* aqueous cleavage of the Hf-O bond of Hf(OH)3-OTi(OH)3 (a cluster model of doped or mixed HfO2) by F⁻, 3 additional explicit H₂O, etchant at 1 mol L⁻¹, path starting with binding of the new group at the metal center: ωB97M-V/C-PCM//B3LYP-D4 (remark: this method missed its lab check; the change with temperature is unreliable; the metal has fewer neighbors than in many solids, so may react far more easily than its film; the metal may hold too few waters; ωB97M-V's barriers on metals are below measured ones; forms with a further bridge, which can be much lower, were left out) log10 of the Eyring rate per bond in s⁻¹ (80 °C, 1 mol/L of etchant) 1.8
* Si-Si oxidation in the Si(OH)3-SiH3 silicon cluster model by H2O2(aq), 2 more waters included explicitly, 1 mol dm⁻³ etchant, oxidation proceeds stepwise: DLPNO-CCSD(T)/CBS//B3LYP-D4 plus ωB97M-V/SMD solvation (remark: this method missed its lab check; the change with temperature is unreliable) log10 of the Eyring rate per bond in s⁻¹ (80 °C, 1 mol/L of etchant) -1.7
* aqueous cleavage of the Si-Si bond of Si(SiH3)(CH3)(OH)-SiH3 (a cluster model of silicon with carbon) by HF2⁻, 3 extra explicit H2O, [etchant] = 1 M, associative pathway: PBE0-D3(BJ)/SMD//B3LYP-D4 (remark: this method missed its lab check; the change with temperature is unreliable) log10 of the Eyring rate per bond in s⁻¹ (80 °C, 1 mol/L of etchant) 0.9
* aq. H2O2 oxidation of SiH3-GeH3 (Si-Ge bond, SiGe cluster model), 3 more waters included explicitly, 1 mol dm⁻³ etchant, oxidation proceeds stepwise: ωB97M-V/C-PCM//B3LYP-D4 (remark: this method missed its lab check; the change with temperature is unreliable; ωB97M-V's barriers for Ge and SiGe are far above those from measured etch rates) log10 of the Eyring rate per bond in s⁻¹ (80 °C, 1 mol/L of etchant) -9.5